Formula  System  Method  Remark  Result
aqueous oxidation of the Si-Si bond of SiH-Si at a corner of a ten-atom cage cut from silicon and capped with H, as on a (111) face (a cluster model of silicon) by H2SO5  one-step oxidation by 1 molar preassociated etchant with 3 added explicit waters  ωB97M-V/SMD//B3LYP-D4  this method missed its lab check  ΔE_elec of the reactant complex vs. separated reactants -25.1 kJ/mol; electronic energy of the transition state relative to the separated reactants (2 Si-O bonds form, Si-Si breaks, O-O breaks and 2 H transfers) 92.9 kJ/mol; E_el(product complex) − E_el(separated reactants) -506.6 kJ/mol
the aqueous oxidation of the Ge-H bond of Ge(SiH3)3-H (a cluster model of SiGe) by H2SO5  3 further explicit waters, etchant at 1 mol/L, its parts already together, one-step oxidation  ωB97M-V/SMD//B3LYP-D4  this method missed its lab check  ΔE_elec of the reactant complex vs. separated reactants -19.1 kJ/mol; E_el(product complex) − E_el(separated reactants) -423.8 kJ/mol
aqueous cleavage of the Si-O bond of Si(CH3)2-O in the ring Si(CH3)2O(SiH2O)3 (a cluster model of a low-k organosilicate) by water  3 additional explicit water molecules, pure water, direct pathway without an adduct  ωB97M-V/SMD//B3LYP-D4  this method missed its lab check  ΔE_elec of the reactant complex vs. separated reactants -33.3 kJ/mol; electronic energy of the transition state relative to the separated reactants (Si-O forms, Si-O breaks and 4 H transfers) 77.2 kJ/mol; E_el(product complex) − E_el(separated reactants) -22.3 kJ/mol
OH⁻ etching of the Si–Sb bond of SiF3–SbH2 in water, a cluster representation of antimony-doped silicon  with 3 extra explicit water molecules and 1 M etchant, via an associative route  ωB97M-V/SMD//B3LYP-D4  this method missed its lab check  ΔE_elec of the reactant complex vs. separated reactants -19.1 kJ/mol; electronic energy of formation of the first intermediate (adduct) from the isolated reactants -143.4 kJ/mol; electronic energy ΔE of the second TS (rupture of the Si–Sb bond) measured from the separated reactants -103.4 kJ/mol; ΔE_el(separated reactants → IM2, bond broken and new group on the central atom) -118.2 kJ/mol; ΔE_el of the H-transfer transition state TS3 vs. separated reactants -104.6 kJ/mol; electronic energy of the third intermediate relative to the separated reactants, with the bond broken and a new group on the center -100.9 kJ/mol
NH3-assisted hydrolysis of the Si–Ge bond in the SiGe cluster model Si(GeH3)3-GeH3 in aqueous solution  with 3 extra explicit water molecules and 1 M etchant, via an associative route  ωB97M-V/SMD//B3LYP-D4  this method missed its lab check  ΔE_elec of the reactant complex vs. separated reactants -32.7 kJ/mol; ΔE_elec of TS1 (Si–O formation, H transfer) vs. separated reactants 22.3 kJ/mol; electronic energy of formation of the first intermediate (adduct) from the isolated reactants 12.3 kJ/mol; electronic energy ΔE of the second TS (rupture of the Si–Ge bond) measured from the separated reactants 30.0 kJ/mol; ΔE_el(separated reactants → IM2, bond broken and new group on the central atom) 9.3 kJ/mol; ΔE_el of the H-transfer transition state TS3 vs. separated reactants 27.1 kJ/mol
cleavage of the Si–Si bond in the Si cluster model Si(SiH3)(OH)2-SiH3 by aqueous HF2⁻  no added explicit waters, c(etchant) = 1 mol dm⁻³, via an associative pathway  ωB97M-V/SMD//B3LYP-D4  this method missed its lab check; with so few waters the separated reactants lie too high, so the etchant seems too reactive  ΔE_elec of the reactant complex vs. separated reactants -46.6 kJ/mol; electronic energy change from the separated reactants to the first transition state (forming the Si-F bond) -20.2 kJ/mol; E_el(adduct intermediate) − E_el(separated reactants) -36.6 kJ/mol; E_el(TS2) − E_el(separated reactants) for Si-Si cleavage and 2 H transfers -9.2 kJ/mol; E_el(product complex) − E_el(separated reactants) -187.2 kJ/mol
the aqueous oxidation of the Si-H bond of SiH(SiH3)2-H (a cluster model of silicon) by H2O2  4 further explicit waters, etchant at 1 mol/L, multistep oxidation  ωB97M-V/SMD//B3LYP-D4  this method missed its lab check  ΔE_elec of the reactant complex vs. separated reactants -21.4 kJ/mol; electronic energy change from the isolated reactants to the first TS (silicon–oxygen bond formation and 2 hydrogen transfers) 58.6 kJ/mol; E_el(adduct intermediate) − E_el(separated reactants) 54.9 kJ/mol; ZPE-uncorrected electronic energy of TS2 relative to separated reactants, H-O forming plus Si-H and O-O breaking 100.4 kJ/mol; E_el(product complex) − E_el(separated reactants) -440.5 kJ/mol
ZrF3–OZr(OH)3 + H2O (aqueous Zr–O cleavage, ZrO2 cluster model)  hydrolytic cleavage in neat water with 3 additional explicit waters  ωB97M-V/SMD//B3LYP-D4  this method missed its lab check; includes the metal's uptake of water; the metal may hold too few waters; forms with a further bridge, which can be much lower, were left out  ΔE_elec of the reactant complex vs. separated reactants -170.8 kJ/mol
the aqueous cleavage of the Si-N bond of SiF3-N(CH3)2 (a cluster model of SiCN) by HF2⁻  3 further explicit waters, etchant at 1 mol/L, associative path  ωB97M-V/SMD//B3LYP-D4  this method missed its lab check  ΔE_elec of the reactant complex vs. separated reactants -20.2 kJ/mol; ΔE_elec of TS1 (Si–F formation, H transfer) vs. separated reactants -20.9 kJ/mol; electronic energy of formation of the first intermediate (adduct) from the isolated reactants -76.1 kJ/mol; relative electronic energy of TS2 (2 H transfers, separated reactants as zero) -62.2 kJ/mol; electronic energy of the adduct intermediate IM2 with respect to the separated reactants -128.9 kJ/mol; TS3 electronic energy referenced to the free reactants (Si-F bond-forming step) -114.6 kJ/mol
Si-H bond breaking by aqueous NH2O⁻ etchant on silicon (Si(SiH3)(OH)2-H cluster model)  with 3 extra explicit water molecules and 1 M etchant, via an associative route  ωB97M-V/SMD//B3LYP-D4  this method missed its lab check  ΔE_elec of the reactant complex vs. separated reactants -88.7 kJ/mol; ΔE_elec of TS1 (Si–O formation, H transfer) vs. separated reactants -48.7 kJ/mol; electronic energy of formation of the first intermediate (adduct) from the isolated reactants -85.4 kJ/mol; electronic energy ΔE of the second TS (rupture of the Si–H bond) measured from the separated reactants -18.0 kJ/mol; ΔE_el(separated reactants → IM2, bond broken and new group on the central atom) -45.6 kJ/mol; ΔE_el of the H-transfer transition state TS3 vs. separated reactants -35.9 kJ/mol
oxalic-acid wet-etch step cleaving the Ga-O bond of Ga(OH)2(H2O)-OGa(OH)2(H2O), a cluster representing Ga2O3, in water  pathway with the entering group first bound to the metal, at 1 M etchant with 3 more explicit waters  ωB97M-V/SMD//B3LYP-D4  this method missed its lab check; includes the metal's uptake of water; the metal may hold too few waters; forms with a further bridge, which can be much lower, were left out  ΔE_elec of the reactant complex vs. separated reactants -127.4 kJ/mol; electronic energy change from the separated reactants to the first transition state (forming the Ga-O bond) -115.9 kJ/mol; electronic energy of the first intermediate (bond intact, new non-water ligand on the metal) relative to the separated reactants -135.8 kJ/mol; E_el(product complex) − E_el(separated reactants) -161.0 kJ/mol
nucleophilic cleavage of the Si–Br bond in Si(SiH3)3–Br (a cluster model for Si following a halogen etch) by the F⁻ anion in aqueous media  no additional explicit H2O molecules, 1 mol/L etchant, direct route without an adduct  ωB97M-V/SMD//B3LYP-D4  this method missed its lab check; with so few waters the separated reactants lie too high, so the etchant seems too reactive  ΔE_elec of the reactant complex vs. separated reactants -3.1 kJ/mol; E_el(product complex) − E_el(separated reactants) -154.8 kJ/mol
the aqueous cleavage of the Mo-O bond of MoO2(OH)-OMoO2OH (a cluster model of MoO3) by HF  1 further explicit water, etchant at 1 mol/L, a path on which the metal first binds the new group  ωB97M-V/SMD//B3LYP-D4  this method missed its lab check; includes the metal's uptake of water; the metal may hold too few waters; forms with a further bridge, which can be much lower, were left out  ΔE_elec of the reactant complex vs. separated reactants -33.3 kJ/mol; ΔE_elec of TS1 (Mo–F formation, H transfer) vs. separated reactants -22.2 kJ/mol; relative electronic energy of the intermediate with the bond uncleaved and a new ligand other than water at the metal center (separated reactants = 0) -81.1 kJ/mol; E_el(product complex) − E_el(separated reactants) -26.7 kJ/mol
SiGe etching by aqueous OH⁻ plus N(CH3)4⁺ (cluster SiH(OH)2-GeH3, Si-Ge bond broken)  associative reaction path, 1 M etchant as a preformed complex, 3 added explicit waters  ωB97M-V/SMD//B3LYP-D4  this method missed its lab check  ΔE_elec of the reactant complex vs. separated reactants -90.2 kJ/mol; electronic energy change from the isolated reactants to the first TS (silicon–oxygen bond formation and 2 hydrogen transfers) -35.0 kJ/mol; electronic energy of formation of the first intermediate (adduct) from the isolated reactants -77.1 kJ/mol; electronic energy ΔE of the second TS (rupture of the Si–Ge bond) measured from the separated reactants -76.7 kJ/mol; ΔE_el(separated reactants → IM2, bond broken and new group on the central atom) -121.7 kJ/mol; ΔE_el of the H-transfer transition state TS3 vs. separated reactants -85.0 kJ/mol